Within rev-vdW-DF2, the band of the Si-O stretch of O bonded to Si and Zr (one mode per cell) at the reacting site after the step Zr-O-H* + Hf(NMe2)4 → Zr-O-Hf(NMe2)3* + HNMe2 (earlier: ZrCl4 binds at O-H and loses Cl as HCl, then H2O replaces the grafted group's Cl with OH, releasing HCl (three times)) on α-cristobalite SiO2(101) with 4.9 single silanols per nm² (1.6 nm² cell) (remark: such values missed their lab check in r2SCAN+rVV10; the product may have lower forms) is found to have a harmonic wavenumber of 1002 cm-1.
Zn/Si co-substituted AlN in the layered hexagonal phase, kept flat, with cation-site fractions of 16.7% and 16.7%, respectively (clamped to the wurtzite phase's (0001) plane at -1% biaxial strain, one quasi-random Al32Zn8Si8N48 cell) was studied in DFT (PBEsol) (remark: not checked against measurements), where its energy relative to the wurtzite film equals 535.9 meV per formula unit.